With DFT (PBEsol), we obtain for TiSn3S8 (R-3m) an enthalpy of formation of -0.62 eV atom⁻¹.
Calculations on KLaCrO4 (Cmmm) (Amm2 order with 67% unlike pairs) with DFT (PBEsol) yield a magnetic moment per atom of 0.29 μB/atom.
With PET-OMAD-S+D3(BJ) (machine-learned potential), we obtain for MgCdZn2S4 (Pm) a V/N of 20.7 Å3/atom.
With DFT (PBE), we obtain for potassium hexabromoselenate(IV) (K2SeBr6) (Fm-3m, #225) ([111] axis strained by +2%, remaining dimensions unchanged) (remark: doubtful) a directionally averaged hole effective mass (harmonic mean) of 1.197 mₑ.
With DFT (r2SCAN), we obtain for Nb3VO8 (Cmmm, #65) (uniaxially strained by -1.2% along [001]) a cell parameter a of 6.731 Å, a lattice parameter b of 6.796 Å, a length of lattice vector c of 5.997 Å, a theoretical density of 5.540 g/cm3, a mean nearest-neighbour distance of 1.999 Å and a min. V–1NN distance of 1.985 Å.
With DFT (PBE), we obtain for HfWMo2N4 (P2/m, #10) (at a pressure of 8 GPa) an electronic DOS in a window of about ±0.2 eV centered on the Fermi energy of 0.439 states/eV per atom.
With DFT (PBEsol), we obtain for YScN2 (P4/mmm, #123) (uniaxially strained by -1% along [110]) (remark: without LO-TO splitting) a top zone-centre optical mode of 523 cm-1.
Calculations on spinel FeCr2S4 (Fd-3m) with DFT (PBEsol) (remark: not the ground state; doubtful) yield an electronic DOS in a window of about ±0.4 eV centered on the Fermi energy of 0.715 states/eV per atom and a spin polarisation of the electronic states near the Fermi level of -47.34 %.